First-principles data

| formula | space group | case | theory | remark | result |
|---|---|---|---|---|---|
| Ga4NP2As | P-4m2 | S substituting for As, 1 in 4 | r2SCAN meta-GGA | - | calculated maximum bandgap in the neighbourhood of the Fermi energy 0.573 eV; calculated highest occupied to lowest unoccupied eigenvalue gap 0.000 eV |
| Ti3N | R-3c | - | HSE06 hybrid DFT | doubtful: it includes the strain energy of another functional's geometry | E_f -1.06 eV per atom |
| Ni₆InSn | #187 | - | GGA-PBEsol | - | E_f -0.17 eV per atom |
| NiAu2 | - | (001) film, about 13 Å thick, with Ag for the outermost Au | GGA-PBEsol | - | average distance from each atom to its closest neighbor 2.552 angstrom; height difference Δz between the highest and lowest atoms 11.96 angstrom; separation between a replacement atom and the closest atom in the rest of the thin film 2.598 angstrom |
| (1 0 0) Pd₇SnGe₂ surface | #139 | 4.0 Å film | HSE06 hybrid DFT | - | calculated E_gap 0.00 eV |
| RbSO4F | P-1 | N substituting for O (site 4 of 4), 1 in 16 | HSE06 hybrid DFT | - | energy of substitution 2.00 eV |
| cadmium indate (CdIn₂O₄) | #141 | ruthenium-on-indium substitution, 1 in 8 | r2SCAN meta-GGA | doubtful: the moment doesn't fit the electron count, so bands are partly filled on this k-mesh | total spin magnetic moment of the cell 1.111 μ_B; largest single-site spin moment (m_max) 0.829 μ_B |
| SrLaAgIn | - | thin (110)-oriented layer, about 8 Å thick | r2SCAN meta-GGA | - | WF 3.16 eV |